Calculated properties

Experimentally, SiC (F-43m) has a formation enthalpy of -62.7 kJ/mol (3C, 298 K) and a cohesive energy of 6.15 eV per atom (zincblende).
Q: What does the RPA on formation and cohesion (on r2SCAN's orbitals) give for 3C-SiC [F-43m]?
A: The formation energy E_f at the RPA level is -0.35 eV/atom and the cohesive energy in the random-phase approximation is 6.14 eV/atom.

Q: What does the RPA on formation and cohesion (on r2SCAN's orbitals) give for TiTa2GeC2 [P63/mmc] (remark: from hcp Ti)?
A: The formation energy E_f at the RPA level is -0.70 eV/atom.

Task: estimate the the RPA on formation and cohesion (on r2SCAN's orbitals) result for PaHfN2 [P4/mmm].
Answer: formation energy E_f at the RPA level -1.62 eV/atom